Task: estimate the transition-state theory on optB88-vdW//r²SCAN+rVV10 result for the reaction O-H* + Hf(NMe2)4 → O-Hf(NMe2)3* + HNMe2 (Hf(NMe2)4 = tetrakis(dimethylamido)hafnium) at a full inhibitor layer of bis(dimethylamino)dimethylsilane (bound by SiMe2(NMe2)2 + H* → SiC4H12N* + C2H7N; 2.0 per nm²), less one molecule per cell, on β-Si3N4(0001) with 6.0 OH and 6.0 NH per nm² (1.50 nm² cell, gas at 10 Pa) (remark: not checked against measurements; an unconfirmed saddle; the slab has a lower form; with estimated vibrations).
Answer: log10 of the rate constant of the reaction from the adsorbed state in s⁻¹ (250 °C) 11.5, log10 of the reverse rate constant in s⁻¹ (250 °C) 9.8 and log10 of the reaction probability per collision (250 °C) 0.0

Task: estimate the DFT-r2SCAN result for an N vacancy near the interface of Si2N2O on Si(001) (0.4 Å into the amorphous Si2N2O from interface 1, total charge +1, reaction: among the atoms of the N vacancy + H2, a step that breaks Si-Si and H-H and forms Si-H, Si-H and Si-H) (remark: one path at one site in one model; a more direct path may be much lower; the H2 is bound to the site; not checked against measurements).
Answer: reverse barrier 1.89 eV

Q: What does RPBE give for interfacial Th in the Ir(111)/Ta-TaN(0001) coincidence interface (Ta-terminated TaN, WC structure type) (one impurity atom per 1.02 nm², near-coincidence match of 16:13 surface cells, in-plane rotation 13.9°, misfit accommodated by straining TaN 2.7% and 2.7%) (remark: the same calculation in r2SCAN missed its lab check; an idealized interface, with no sites tried inside the TaN; the conductor would break within itself first)?
A: The Rice-Wang change in the work of separation per solute atom (negative if embrittling) (solute on the Ir fracture surface) is -3.21 eV.

Q: What does PBEsol + transition-state theory with r²SCAN vibrations give for orthorhombic ZrSi (Cmcm) (Zr-rich by 0.2 at.%) (remark: the same calculation in r2SCAN missed its lab check on diffusion in compounds; a lower path may exist)?
A: The Arrhenius activation energy at 300 °C of the net-transport (not tracer) diffusivity of Zr (along a) is 4.08 eV, the log10 of the net-transport (not tracer) diffusivity of Zr in cm²/s at 100 °C (along a) is -57.7, the log10 of the net-transport (not tracer) diffusivity of Zr in cm²/s at 300 °C (along a) is -38.5 and the log10 of the net-transport (not tracer) diffusivity of Zr in cm²/s at 400 °C (along a) is -33.1.

Q: What does rev-vdW-DF2//r²SCAN+rVV10 give for the etch step PF3(g) → F (on 1 Ti) + PF2 (on 1 O and 1 Ti) (PF3 breaking its P-F bond) on bare anatase TiO2(101) (1.16 nm² cell) (remark: not checked against measurements)?
A: The activation barrier (from the adsorbed state) is 0.71 eV, the transition-state energy (relative to the separated reactants) is 0.31 eV, the reverse barrier is 1.30 eV and the overall barrier (largest rise from any state to a later one) is 0.71 eV.

Task: estimate the r²SCAN+rVV10 result for tetragonal HfO2 (P42/nmc) whose cation sites are 6.25% Gd and 3.12% Si and whose O sites are 1.56% vacant for charge compensation (relaxed lattice parameters and positions (zero stress), one Hf29Gd2SiO63 SQS, no configurational averaging) (remark: the tetragonal cell is distorted, and is tetragonal only on average; the cell is held, and may deform if free; the atoms moved further after the cell was relaxed, which leaves some stress).
Answer: effective polar phonon frequency 229 cm-1

Task: estimate the optB88-vdW//rev-vdW-DF2 result for the elementary step MoBr4* + * → MoBr3* + Br* on Mo(321) (remark: this method puts whole depositions too far uphill).
Answer: reaction energy (each species adsorbed separately) -0.33 eV

Q: What does HSE06 on r²SCAN geometries give for an In atom (bonded to 5 O; 3.77 Å from the defect) at an O vacancy holding one H (charge -1; as H on metal; the missing O was bonded to 3 Ga; nearest metals Ga at 1.4 Å, In at 2.1 Å, Zn at 2.4 Å, Ga at 3.3 Å and Ga at 3.4 Å) in amorphous oxide with a metal composition of In:Ga:Zn = 1:3:2 (remark: such values missed their lab check, which had only other elements; a learned potential made the glass; metals trap two of the electrons, and in HSE06 such forms are almost never as stable as charge +1)?
A: The quadrupole coupling C_Q of ¹¹⁵In is -319 MHz.

Task: estimate the ωB97M-V//ωB97X-D3(BJ) result for gaseous GeH3(NHMe) (name: (methylamino)germane).
Answer: change in the cation's energy on relaxing from the neutral's geometry -0.65 eV

Q: What does PBEsol on r²SCAN geometries give for Co_Cu at the unstable stacking fault along the 1/6[11-2] slip path on (111) in cubic Cu (Fm-3m) (remark: not checked against measurements)?
A: The segregation energy (on the site nearest the fault plane, negative if bound) is 0.045 eV and the segregation energy (on the lowest site near the fault, negative if bound) is -0.006 eV.

Task: estimate the scalar-relativistic r²SCAN result for an isolated neutral Fe–Pd atom pair (classical trajectories on the repulsive branch of the lowest potential curve found, Fe impinging on stationary Pd, laboratory impact energy) (remark: not checked against measurements).
Answer: nuclear stopping cross section (at 152 eV) 265 eV Å², nuclear stopping cross section (at 457 eV) 504 eV Å², nuclear stopping cross section (at 1525 eV) 948 eV Å² and nuclear stopping cross section (at 4574 eV) 1540 eV Å²

Task: estimate the r²SCAN+rVV10 result for wurtzite GaN with La on 25% of the cation sites (stress-free, one quasi-random Ga36La12N48 cell).
Answer: mean Born effective charge of Ga (perpendicular to c) 2.72 e, mean Born effective charge of Ga (along c) 2.80 e, mean Born effective charge of La (perpendicular to c) 3.87 e, mean Born effective charge of La (along c) 4.07 e, mean Born effective charge of N (perpendicular to c) -3.01 e and mean Born effective charge of N (along c) -3.11 e

Task: estimate the DFT-HSE06 result for a C vacancy near the interface of SiO2 on 4H-SiC(11-20) (0.8 Å into the 4H-SiC from interface 2, at a site bonded to 1 O + 3 Si) (remark: one site in one model; a charge may be bound only by the small cell).
Answer: net spin moment (charge state -3) 1 μB, shortest distance across the vacancy, O-Si (charge state -3) 1.74 Å and largest Hirshfeld spin of one atom, on Si (charge state -3) 0.17 μB

Q: What does r²SCAN+rVV10 give for W(CO)6 on NH-covered TiN(111) (θ = 1 ML NH, next-layer N sites) (associative (non-dissociative) adsorption at 1.08 nm⁻²) (remark: an idealized termination)?
A: The shortest nonbonded distance from adsorbate O to surface H is 2.44 Å.

Q: What does rev-vdW-DF2 give for CO adsorbed on Ni-terminated δ-Ni2Si(100) (axes b < a < c) (cell cross-section 1.05 nm^2) (remark: not checked against measurements; the surface itself rearranges; a forced packing, past saturation)?
A: The mean adsorption energy per adsorbate (negative if bound) (13.4 per nm²) is -0.87 eV and the mean adsorption energy per adsorbate (negative if bound) (14.3 per nm²) is -0.77 eV.

Task: estimate the LAK on r²SCAN geometries result for an O atom (bonded to 3 In and 1 Ga; 2.95 Å from the defect) at an O vacancy holding one H (charge +1; as H on metal; the missing O was bonded to 3 In; nearest metals In at 2.0 Å, In at 2.0 Å, In at 2.2 Å, Ga at 3.5 Å and Zn at 3.7 Å) in amorphous oxide with a metal composition of In:Ga:Zn = 3:1:2 (remark: such values missed their lab check; a learned potential made the glass; the sign means little, as η is near 1).
Answer: quadrupole coupling C_Q of ¹⁷O -1.59 MHz